At the PBEsol on r2SCAN+rVV10 geometries level, a protonic defect bonded to O at the (100) 180° domain wall of ferroelectric orthorhombic ZrO2 (space group Pca2₁) (with the tetragonal pattern reversed and the polar layers in register, charge +1, defect at (0.25, 0.75, 0.25) of the non-polar parent's cell, 3-fold O site, one defect per 51 Å² of wall) (remark: not checked against measurements; uncorrected for its images' field, which can attract the wall) shows a defect–domain-wall binding energy (positive = attractive) of 0.307 eV and an abs(ΔE) between the two domains of 0.002 eV. According to B2GP-PLYP-D3(BJ)//ωB97X-D3(BJ), the gas-phase ion-pair formation e⁻ + RuCpH → RuCp⁺ + H⁻ + e⁻ (remark: not checked against measurements) has a thermodynamic threshold energy at 0 K of 8.26 eV. At the optB88-vdW//rev-vdW-DF2 level, the reaction dmap* + CH3OH* → Hdmap* + CH3O* on Ni(111) (Hdmap: 1-dimethylamino-2-propanol, dmap: 1-dimethylamino-2-propoxide) (remark: not checked against measurements) shows a ΔrE for separately adsorbed species of 0.25 eV. According to rev-vdW-DF2, CH3C(C)CH3(ads) → CH3C(C)CH2(ads) + H(ads) on the Ru(10-15) surface (remark: not checked against measurements) has a ΔrE for separately adsorbed species of -0.68 eV.